Simulation summary

crystal	system	method	eQV_zz/h for ⁴³Ca [MHz]	asymmetry parameter of the electric-field-gradient (EFG) tensor	spin-up minus spin-down electron count in the atom's Voronoi cell [electrons]	s contribution to the site's PAW-sphere spin magnetisation [electrons]	p contribution to the site's PAW-sphere spin magnetisation [electrons]	atomic d spin population ρ_d (PAW sphere) [electrons]
2H-aluminium nitride	Ca_Al-Li_Al associate, charge -2, spin 1/2, about Cs symmetry, nucleus: Ca with 5 N at 2.16 to 2.78 Å, part of the defect, 2.16 Å from the atom with the most spin	HSE06 hybrid DFT	2.01	0.46	0.043	0.007	0.012	0.028